DFT-r2SCAN predicts that Zn2SnO4 (P4122) doped with Zr on 6.25% of the Sn sites (7.7×10²⁰ cm⁻³) (periodic array of neutral dopants, at the undoped r2SCAN lattice, no spin-orbit coupling) (remark: not checked against measurements) has a valence-band shift ΔEv relative to the undoped crystal, aligned at the host cores of -0.005 eV, a Bloch spectral weight of the VB edge of 99 %, a fraction of the valence band edge state on zirconium of 0.0 %, a doping-induced conduction band edge shift (aligned at the host cores) of 0.084 eV, an unfolded weight at the conduction band edge Ec of 97 % and a Zr character at the bottom of the conduction band of 0.4 %.

DFT-r2SCAN gives an O atom (bonded to 3 In and 1 Ga; 2.34 Å from the defect) at an O vacancy (charge 0; the missing O was bonded to 2 In and 2 Ga; nearest metals In at 1.8 Å, Ga at 1.8 Å, In at 2.1 Å, Ga at 2.3 Å and Ga at 3.7 Å) in amorphous In-Ga-O with In:Ga = 2:1 (remark: such values missed their lab check; a learned potential made the glass) a C_Q (e²qQ/h) of ¹⁷O of 3.81 MHz and a quadrupolar asymmetry parameter ηQ of 0.62.

ωB97M-V//r²SCAN+rVV10 predicts that the reaction Zr* + 4 F* + THF(g) → Zr vacancy + ZrF4(THF)(g) at a top Zr atom (originally bonded to 6 F; already out on the surface, 6.4 Å from its lattice site) on surface-fluorinated monoclinic ZrO2(-111) (F coverage: 18.0 atoms/nm²) (in a rebuilt form of the surface, 1.33 nm² cell) (remark: not checked against measurements; the surface has many rebuilt forms, and lower ones may exist; the surface is metastable, as it has a lower form) has an overall reaction energy per removed atom of 1.50 eV.

DFT-HSE06 predicts that La on Al's site next to La on Al's site in alpha-Al2O3 (space group R-3c) (charge -1, spin 1/2, about C1 symmetry, nucleus: Al with 6 O at 1.80 to 2.06 Å, 3.39 Å from the atom with the most spin) (remark: the isotropic part lacks core polarization) has a smallest-magnitude principal value of the ²⁷Al hyperfine tensor of 34.5 MHz, a principal ²⁷Al hyperfine coupling of second-largest magnitude of 34.5 MHz and a largest-magnitude principal value of the ²⁷Al hyperfine tensor of 38.3 MHz.

PBEsol on HSE06 geometries predicts that Mg on Hf's site next to Si on Hf's site in monoclinic HfO2 (space group P21/c) (charge -1, spin 1/2, about C1 symmetry, nucleus: Hf with 7 O at 2.03 to 2.33 Å, 3.51 Å from the atom with the most spin) (remark: this charge is never the stable one) has a spin density integrated over the atom's Voronoi cell of 0.002 electrons.

ωB97M-V/SMD//B3LYP-D4 with no outer waters predicts that the aqueous equilibrium [Mn(SO4)(H2O)5] + SO4²⁻ ⇌ [Mn(SO4)2(H2O)4]²⁻ + H2O (ligand, in any protonation state: sulfate) (remark: this method missed its lab check; the method's mean absolute error on like measurements is 9.3 log units) has a log10 of the association constant at 25 °C of 6.9 and a ΔrG° at 25 °C of -39.2 kJ/mol.

DD-RSH-CAM gives Mo replacing Sb in stibnite antimony trisulfide (on the 4c site with 5 S neighbours at a mean 2.70 Å) (remark: a charge may not be stable) a PL band width W(300 K) for electron capture by the +1 state of 0.32 eV.

DD-PBE0 on HSE06 geometries predicts that the Zn–H complex (Zn_Sn–H_i) in tetragonal rutile tin dioxide (charge 0, spin 1/2, about C1 symmetry, nucleus: Sn with 6 O at 1.99 to 2.16 Å, 2.16 Å from the atom with the most spin) has a spin density integrated over the atom's Voronoi cell of -0.006 electrons.

HSE06+D3(BJ)//r²SCAN+rVV10 gives Sb_6 supported on β-Si3N4 (10-10) with 4.5 NH2 per nm² and 4.5 NH per nm² (unreacted with the surface) (remark: the same calculation in r2SCAN+rVV10 missed its lab check; the flat form isn't level) an energy of the heaped or upright form relative to the flat-lying form of -1.26 eV.

PBE0-D3(BJ) on r²SCAN+rVV10 geometries gives the reaction Al-O + HF → Al-F + H-O of one molecule with one Al-O bond in amorphous MgAl2O4 (at one 1.74 Å bond picked as typical, with the attacked Al bonded to 4 O, and the leaving O to 2 Al and 1 Mg at angles of 94° and 122° to the bond) (remark: a learned potential made the glass) a computed supercell bandgap at the Γ point prior to insertion of the molecule of 5.84 eV.

DFT-r2SCAN gives an O atom (bonded to 2 In and 1 Ga; 3.56 Å from the defect) at an O vacancy (charge +2; the missing O was bonded to 3 In and 1 Zn; nearest metals In at 2.5 Å, In at 2.6 Å, Zn at 2.7 Å, In at 2.9 Å and In at 3.4 Å) in amorphous 3:1:1 indium-gallium-zinc oxide (remark: such values missed their lab check; a learned potential made the glass) a C_Q (e²qQ/h) of ¹⁷O of 6.21 MHz and a quadrupolar asymmetry parameter ηQ of 0.30.

rev-vdW-DF2 gives the band of the C-C stretch of CH3 bonded to C (mixed with the bend of CH bonded to two C and two Mo; C-C stretch of C bonded to three C and Mo; one mode per cell) at the reacting site after the step Pt(MeCp)Me3 → Pt(MeCp)Me2* + Me* on pristine Mo(110) (1.1 nm² cell) (remark: not checked against measurements; other bonds also changed, which the equation doesn't show; the product may have lower forms) a per-cell infrared absorption intensity for light polarized normal to the surface of 0.3 km/mol.

DFT-PBEsol gives cubic vanadium nitride (space group Fm-3m, No. 225) (in shear on (111) along [11-2], other stresses relaxed) (remark: not checked against measurements; in r2SCAN the structure is unstable, or nearly so, even before it's strained; another distortion may set in much earlier; earlier instabilities weren't tested) a shear strain (engineering) at peak stress of 49 %.

r²SCAN ΔSCF gives an O atom (neighbours In at 2.13 Å (which has 4 O), In at 2.16 Å (6 O), In at 2.19 Å (5 O); 2.75 Å from the defect) at interstitial H (charge -1; as H on metal; nearest metals In at 1.8 Å, In at 2.0 Å, In at 3.1 Å, In at 3.2 Å and In at 3.2 Å) in In2O3 in the amorphous phase (remark: not checked against measurements; a learned potential made the glass; usually not the lowest form at this charge; without the cell's charged background, about 0.2 eV higher per unit of positive charge) a ΔEB(O 1s) with respect to the pristine-film O average of -0.70 eV.

r²SCAN+rVV10 predicts that a wurtzite Al0.67Sc0.33N(0001) thin-film capacitor with its top and bottom Mo(110) electrodes shorted together (8 cation planes thick, ordered alloy with zigzag chains of the rarer cation, bcc Mo strained to fit the film, abrupt single-domain model, polarized from bottom to top, with one N vacancy in the outermost layer at the top interface, one per 83 Å², neutral cell, planes counted from the interface that the polarization points away from) (remark: not checked against measurements) has a layer-resolved density of states at EF for cation layer 1 of 0.043 per eV per cation, a layer-resolved density of states at EF for cation layer 2 of 0.0049 per eV per cation, a layer-resolved density of states at EF for cation layer 3 of 0.00065 per eV per cation, a layer-resolved density of states at EF for cation layer 4 of 0.00013 per eV per cation, a layer-resolved density of states at EF for cation layer 5 of 0.00047 per eV per cation and a layer-resolved density of states at EF for cation layer 6 of 0.0019 per eV per cation.

TASK gives an oxygen vacancy near the a-SiO2/β-Ga2O3(-201) interface (5.8 Å into the amorphous SiO2 from interface 2, at a site bonded to 2 Si) (remark: one site in one model; a metastable level in HSE06; not converged with the cell's size; the same calculation in HSE06 missed its lab check) a (+2/+1) charge-state transition level above the valence-band edge of β-Ga2O3 of 2.52 eV and a (+1/0) charge-state transition level above the valence-band edge of β-Ga2O3 of 0.29 eV.